Computed values

an isolated pair of neutral Zn and Y atoms, lowest electronic state found, spin-unrestricted / scalar-relativistic MP2 (remark: unlike r2SCAN's) / net number of unpaired spins at a separation of 0.6 Å: 3 / net number of unpaired spins at a separation of 1.1 Å: 1 / net number of unpaired spins at a separation of 1.2 Å: 1 / net number of unpaired spins at a separation of 1.3 Å: 1 / net number of unpaired spins at a separation of 1.4 Å: 1 / net number of unpaired spins at a separation of 1.5 Å: 1
AlN (P63mc), Zn on Al's site at the I1 stacking fault on (0001), charge -1 / HSE06 on r2SCAN geometries (remark: not checked against measurements) / dopant segregation energy at the site closest to the fault plane, taken from the side of the polar fault with the lower dopant energy, negative values meaning segregation is favored: 0.176 eV / minimum segregation energy over sites near the planar fault, for the side of the polar fault on which the defect has the lower energy, negative if bound to the fault: -0.018 eV
amorphous In-Ga-Zn-O (In:Ga:Zn = 1:1:2), Zn atom (bonded to 4 O; 3.80 Å from the defect) at an O vacancy (charge +2; the missing O was bonded to 1 In and 3 Zn; nearest metals In at 2.1 Å, Zn at 2.3 Å, Zn at 2.5 Å, Zn at 2.8 Å and Ga at 3.4 Å) / r2SCAN (remark: such values missed their lab check; a learned potential made the glass) / C_Q (e²qQ/h) of ⁶⁷Zn: 20.6 MHz / EFG tensor asymmetry: 0.56
amorphous Ga-Zn oxide (Ga:Zn = 5:1), O atom (bonded to 3 Ga; 2.48 Å from the defect) at an O vacancy (charge 0; the missing O was bonded to 3 Ga; nearest metals Ga at 1.6 Å, Ga at 1.6 Å, Ga at 2.3 Å, Ga at 3.3 Å and Ga at 3.7 Å) / r2SCAN (remark: not checked against measurements; a learned potential made the glass; with the core hole its sign may differ) / initial-state chemical shift of the O 1s binding energy from its mean in the defect-free film: -0.14 eV / change in the atom's initial-state O 1s binding energy on introducing the defect: 0.38 eV
vacuum-separated HfO$_2$ (101) slab containing 5 cation planes and constructed from the tetragonal structure (space group P42/nmc), indexed with a = 3.6 Å, b = 3.6 Å, c = 5.2 Å, 2 × (O → NH) per 45 Å² on each surface / one-shot HSE06 on r2SCAN+rVV10 orbitals and geometries (remark: not checked against measurements) / E(parent bulk) − E(monoclinic P21/c bulk): 155.5 meV per cation
AlHI$_2$(ads) → AlI$_2$(ads) + H(ads) on Al-terminated θ-phase CuAl$_2$(001) / harmonic transition-state theory on optB88-vdW//rev-vdW-DF2 (remark: the same calculation in rev-vdW-DF2 missed its lab check on barriers) / log10 k$_{fwd}$ (s⁻¹) at 200 °C: 8.2 / log10 k$_{fwd}$ (s⁻¹) at 300 °C: 9.1 / log10 k$_{fwd}$ (s⁻¹) at 400 °C: 9.7 / common logarithm of the rate constant of the back reaction in s⁻¹ per site, at 300 °C and unit coverages: 8.4 / log10 of the reactive uptake coefficient per gas-surface collision at T = 300 °C: 0.0
bare TiN(100), C atom (bonded to 3 H and C) of intact adsorbed EtOH, coverage 0.86 per nm² / RPBE ΔSCF on r2SCAN+rVV10 geometries (remark: not checked against measurements; the hole is probably overscreened in this small cell) / core-level C 1s binding-energy shift (relative to C bonded to 3 H and C in gaseous EtOH, after adding the adsorbate-free surface's work function): -1.76 eV
the aqueous cleavage of the Si-H bond of Si(SiH3)(CH3)(OH)-H (a cluster model of silicon with carbon) by water, 3 further explicit waters, in pure water, an alternative to the lowest path found, associative path / LC-ωPBE-D3(BJ)/SMD//B3LYP-D4 (remark: this method missed its lab check) / largest free energy barrier at 25 °C measured from the reactants or any preceding minimum: 121.2 kJ/mol
EtCp adsorbed on Ni-terminated δ-Ni2Si(100) (axes b < a < c) / rev-vdW-DF2 / smallest bond length between C of the adsorbate and Ni of the surface: 2.10 Å / longest C-C bond length in the adsorbate: 1.53 Å
thermal ALD of Al3Sc on Al/Sc-terminated Al3Sc(111) from Sc(Me-amd)Cp2, then Al(C2H5)3, doses: 10 Pa for 2 s then 100 Pa for 10 s, with 5 s purges, Me-amd: N,N'-dimethylacetamidinate / a mean-field microkinetic model on rev-vdW-DF2 (worse than guessing on published processes) (remark: this model missed its lab check; the model has no sink for the precursor's carbon, so any that stays limits growth; no growth of Al3Sc, with solid ScN favoured; that may be false, as this functional puts deposition too far uphill) / net growth per cycle (GPC) of Al at 100 °C: 0.00 atoms/nm² / net growth per cycle (GPC) of Sc at 100 °C: 0.00 atoms/nm²
H$_2$O* dissociation to OH* + H* on CH$_2$CHCH$_2$/Mo(110) with 2.7 CH$_2$CHCH$_2$ species/nm², simulation cell of 1.12 nm² in the surface plane / optB88-vdW//rev-vdW-DF2 (remark: the same calculation in rev-vdW-DF2 missed its lab check on clean surfaces' barriers) / forward activation barrier from the adsorbed reactant: 0.34 eV / reverse activation barrier from the separately adsorbed products: 1.76 eV / ΔΔE_TS (covered − clean, each vs. gas phase): 0.08 eV
H-covered Si(001)-2×1, with one Ge atom just under the site, reaction H* + H* → H2(g) (recombinative desorption) at the two atoms of one dimer (Si-H and Si-H), 2.36 nm² cell / r2SCAN+rVV10 / zero-point correction to the activation barrier: -0.10 eV / ZPE contribution to the reaction energy, taken to the separated products: -0.16 eV
Ag at the Σ11 (113)[1$\bar{1}$0] symmetric tilt grain boundary of fcc Rh, one solute per 0.84 nm² of boundary area / RPBE (remark: only its sign in r2SCAN was checked against measurements) / free-surface minus interface segregation energy per solute atom (Rice-Wang, negative = embrittling), with the solute at its as-cleaved surface site: -1.03 eV
Ce-doped polar orthorhombic Hf$_{0.5}$Zr$_{0.5}$O$_2$ (Pca2₁) with Ce on 6.25% of cation sites, (001) film, +1% biaxial strain, Hf$_{15}$Zr$_{15}$Ce$_2$O$_{64}$ SQS cell, single domain, axis 1 = long axis, axis 3 ∥ P (fluorite reference) / r2SCAN (remark: not checked against measurements) / C44: 85 GPa / C55: 73 GPa / C66: 109 GPa
amorphous MoO$_3$ slab with a surface OH density of 4.1 per nm², modeling the native oxide on molybdenum, MoO2Cl2 adsorbed on a full inhibitor layer of butylphosphonic acid (bound by BuPO3H2 + OH* → PC4H10O3* + H2O; 3.4 per nm²), less one molecule per cell,, surface cell area 1.46 nm², p = 10 Pa / transition-state theory on rev-vdW-DF2//r2SCAN+rVV10 (remark: not checked against measurements; one patch of a glass that a learned potential made; the reference layer relaxed to a lower form; with estimated vibrations) / base-10 logarithm of the equilibrium fractional coverage of the intact adsorbate at 400 °C, without reactions: -10.0
a-InGaZnO$_4$ model prepared by cooling at 3 K/ps, In atom (with a share of the trapped electrons; neighbours O at 2.06, 2.21, 2.41 and 2.42 Å; nearest metal In at 2.85 Å; 2.13 Å from the defect) at an O vacancy holding one H (charge -1; as H on metal; the missing O was bonded to 2 In, 1 Ga and 1 Zn; nearest metals In at 1.3 Å, In at 2.1 Å, Ga at 2.3 Å, Zn at 2.7 Å and Ga at 3.4 Å) / r2SCAN (remark: not checked against measurements; a learned potential made the glass; metals trap two of the electrons, and in HSE06 such forms are almost never as stable as charge +1; without the cell's charged background, about 0.2 eV higher per unit of positive charge; with the core hole its sign may differ) / initial-state chemical shift of the In 1s binding energy from its mean in the defect-free film: 0.31 eV / change in the atom's initial-state In 1s binding energy on introducing the defect: 0.36 eV